Computed values

Formula  Space group  System  Functional  ΔH<sub>f</sub> [eV atom⁻¹]  experiment
trigonal ScSiSe<sub>3</sub>  No. 162  -  r2SCAN+rVV10  -1.21  -
Mn3IrPd2  P4/mmm  -  DFT-PBE  -0.27  -
hexagonal U<sub>2</sub>TaC<sub>3</sub>  No. 187  -  DFT-r2SCAN  -0.48  -
orthorhombic Mg<sub>2</sub>TcO<sub>4</sub>  No. 44  -  DFT-r2SCAN  -2.42  -
orthorhombic NaLi<sub>2</sub>P  No. 59  -  DFT-r2SCAN  -0.66  -
KCu3O4  P4/mmm  -  DFT-r2SCAN  -0.93  -
GdIrAgH6  F-43m  -  DFT-r2SCAN  -0.33  -
tetragonal Li<sub>2</sub>NiSn<sub>2</sub>  No. 141  -  DFT-r2SCAN  -0.34  -
cubic Co<sub>3</sub>CuN  No. 221  -  DFT-r2SCAN  0.05  -
GaI  Cmcm  -  DFT-r2SCAN  -0.30  -
FeTaV2O8  P1  -  r2SCAN+U  -2.50  -
trigonal ordered ZrBr<sub>0.5</sub>Cl<sub>0.5</sub>  No. 156  -  rev-vdW-DF2  -1.18  -
triclinic Bi<sub>2</sub>U<sub>2</sub>Ta<sub>2</sub>O<sub>13</sub>  No. 1  -  DFT-r2SCAN  -2.71  -
orthorhombic LuPb<sub>3</sub>  No. 51  -  DFT-r2SCAN  -0.21  -
monoclinic NbRh<sub>2</sub>B<sub>2</sub>  No. 9  -  DFT-r2SCAN  -0.61  -
monoclinic Al(OH)<sub>3</sub> (aluminium hydroxide)  No. 8  -  r2SCAN+rVV10  -1.91  Al2O3(H2O)3 (gibbsite, P21/c): formation enthalpy -2562.7 kJ/mol (298 K)
monoclinic CsTlY<sub>2</sub>Te<sub>4</sub>  No. 10  -  r2SCAN+rVV10  -1.44  -
monoclinic BAsO<sub>3</sub>  No. 7  -  DFT-r2SCAN  -1.85  -
LiGa2IBr6  P1  -  r2SCAN+rVV10  -1.02  -
B2 AuZn  No. 221  -  DFT-r2SCAN  -0.22  formation enthalpy -46.1 kJ/mol (298 K)
orthorhombic LiAgO<sub>2</sub>  No. 44  -  DFT-r2SCAN  -0.82  -
PaSi3  Pm-3m  -  DFT-r2SCAN  -0.34  -
hexagonal Sc<sub>2</sub>OsAl<sub>3</sub>  No. 194  non-spin-polarized  DFT-r2SCAN  -0.68  -
tetragonal Cu<sub>2</sub>CoMnS<sub>4</sub>  No. 82  -  DFT-r2SCAN  -0.54  -
tetragonal YNi<sub>2</sub>Si<sub>2</sub>  No. 139  -  r2SCAN+rVV10  -0.89  -
SrCaSn  Pnma  -  DFT-PBE  -0.68  -
orthorhombic NaPd<sub>4</sub>P<sub>2</sub>  No. 65  -  r2SCAN+rVV10  -0.54  -
cubic Tl<sub>2</sub>HgBr<sub>4</sub>  No. 227  -  r2SCAN+rVV10  -0.71  -
Be3B8  P-43m  no spin  DFT-PBE  0.04  -
orthorhombic Ba<sub>2</sub>LuMoO<sub>6</sub>  No. 71  -  r2SCAN+U  -3.10  -
TlAgHfSe3  Cmcm  -  DFT-r2SCAN  -0.91  -
monoclinic C<sub>2</sub>N<sub>4</sub>TeS  No. 8  -  r2SCAN+D4  0.43  -